{"compound": "Mo₂NiAl₉", "space_group": "P1, No. 1", "system": "neutral aluminum on the molybdenum site (Al(Mo)) (next to 9 Al and 3 Ni), pure-element reservoirs, 36-atom supercell", "method": "r²SCAN+rVV10", "defect formation enthalpy ΔH_f [eV]": -0.18}
{"compound": "VMnNi14", "space_group": "P4/mmm", "system": "neutral B interstitial, 32-atom cell, from the pure elements", "method": "r²SCAN", "remark": "doubtful", "defect formation enthalpy ΔH_f [eV]": 0.18}
{"compound": "La4Rh3", "space_group": "I-43d", "system": "neutral La-on-Rh antisite, 28-atom cell, La-rich", "method": "PET-OMAD-S (machine-learned potential)", "defect formation enthalpy ΔH_f [eV]": 0.53}
{"compound": "YTaGe", "space_group": "I4/mmm, No. 139", "system": "neutral tantalum interstitial (Taᵢ), pure-element reservoirs, 30-atom supercell", "method": "PBEsol", "defect formation enthalpy ΔH_f [eV]": 4.43}
{"compound": "La₅Ag₂Zn", "space_group": "I4/mcm, No. 140", "system": "neutral vacant zinc site (Vac(Zn)), pure-element reservoirs, 32-atom supercell", "method": "r²SCAN+SOC", "remark": "doubtful: it includes the strain energy of another functional's geometry", "defect formation enthalpy ΔH_f [eV]": 1.13}
{"compound": "BaCa₂LaNi", "space_group": "P4/mmm, No. 123", "system": "neutral lanthanum on the barium site (La(Ba)), pure-element reservoirs, 30-atom supercell", "method": "LDA", "remark": "doubtful: it includes the strain energy of another functional's geometry", "defect formation enthalpy ΔH_f [eV]": 0.76}
{"compound": "La8AsTe4S3", "space_group": "R-3m", "system": "neutral As interstitial, 32-atom cell, from the pure elements", "method": "r²SCAN", "defect formation enthalpy ΔH_f [eV]": 2.05}
{"compound": "RuRh₂Ga₃", "space_group": "P3̄m1, No. 164", "system": "neutral vacant gallium site (Vac(Ga)) (next to 7 Rh and 1 Ru), pure-element reservoirs, 36-atom supercell", "method": "r²SCAN+D3(BJ)", "remark": "doubtful: it includes the strain energy of another functional's geometry", "defect formation enthalpy ΔH_f [eV]": 2.49}
{"compound": "Pb₂CdSn₂S₅", "space_group": "C2/m, No. 12", "system": "neutral sulfur interstitial (Sᵢ), pure-element reservoirs, 30-atom supercell", "method": "PBEsol", "defect formation enthalpy ΔH_f [eV]": 0.95}
{"compound": "Cu₃BiS₄", "space_group": "I4̄2m, No. 121", "system": "neutral vacant bismuth site (Vac(Bi)), pure-element reservoirs, 32-atom supercell", "method": "PBEsol", "defect formation enthalpy ΔH_f [eV]": 2.47}
{"compound": "ordered Si₃.₅Ge₁.₅C₂", "space_group": "P1, No. 1", "system": "neutral vacant silicon site (Vac(Si)) (site 6 of 7), pure-element reservoirs, 28-atom supercell", "method": "r²SCAN", "remark": "doubtful: the cell, or its vacuum, may be too small for this result", "defect formation enthalpy ΔH_f [eV]": 4.43}
{"compound": "HfCrFeAl", "space_group": "F4̄3m, No. 216", "system": "neutral vacant hafnium site (Vac(Hf)), pure-element reservoirs, 32-atom supercell", "method": "SCAN+rVV10", "remark": "doubtful: it includes the strain energy of another functional's geometry", "defect formation enthalpy ΔH_f [eV]": 4.56}